FeCo₂Ni₂ (#83), 1/1 SL
functional: BLYP
magnetization M: 1.4 μ_B/atom

HgRu₂P (#63)
functional: GGA-PBEsol
calculated energy gap: 0.0 eV

Zn₂VSe₂S₂ (#5), 1/1 SL
functional: SevenNet-l3i5 (machine-learned potential)
Voigt–Reuss–Hill shear modulus: 18.09 GPa
Young's modulus E in the Hill approximation: 46.50 GPa
maximum zone-centre vibrational frequency of the computational cell: 363.5 cm-1
isotropic Poisson ratio (VRH): 0.286
isotropic aggregate V_P: 3.821 km s⁻¹
aggregate shear-wave velocity V_S: 2.093 km s⁻¹

HfTaSi (#62)
functional: r²SCAN
formation enthalpy: -0.7 eV per atom

BaSnN2 (I-42d)
functional: GGA-PBEsol
calculated energy gap: 1.5 eV

ordered Mn₂CoSn₀.₅Si₀.₅ (#115), 1/1 SL
functional: GGA-PBEsol
remark: doubtful
magnetization M: 0.7 μ_B/atom

PtMn₂Ni₂ (#85), 2/2 SL
functional: PET-OMat-S (machine-learned potential)
Voigt–Reuss–Hill shear modulus: 102.2 GPa
Young's modulus E in the Hill approximation: 269.8 GPa
isotropic Poisson ratio (VRH): 0.320
isotropic aggregate V_P: 5.669 km s⁻¹
aggregate shear-wave velocity V_S: 2.920 km s⁻¹
θ_D from the mean sound velocity: 428.8 K

AgCuIn₂ (#187)
functional: HSE12
calculated energy gap: 0.0 eV

MgY₃C (#221)
functional: HSE06
remark: doubtful: it includes the strain energy of another functional's geometry
formation enthalpy: -0.3 eV per atom

HfCu3 (Pm-3m)
functional: LDA
remark: doubtful: it includes the strain energy of another functional's geometry
formation enthalpy: 0.1 eV per atom

MoSi2-type Au₂Al (#139)
functional: r2SCAN+SOC
mean density of states in a window of roughly ±0.4 eV centred on E_F: 0.229 states/eV per atom

Hf₂C (#164)
functional: r²SCAN
density: 12.45 g/cm^3
unit cell dimension a: 3.275 Å
c: 5.296 Å
average distance from Hf to its 3 nearest neighbors: 2.270 Å

Cu₃Sn (#139)
functional: GGA-PBEsol
formation enthalpy: 0.0 eV per atom
experiment: Cu3Sn (ε): formation enthalpy -0.0777 eV/atom

Rh₆CoNi (#51), 2/2 SL
functional: PBEsol+DMFT
calculated energy gap: 0.0 eV

BiInAs₂ (#160)
functional: HSE06
calculated energy gap: 0.0 eV

Sr₂OTe (#129)
functional: SCAN
remark: doubtful: it includes the strain energy of another functional's geometry
formation enthalpy: -2.5 eV per atom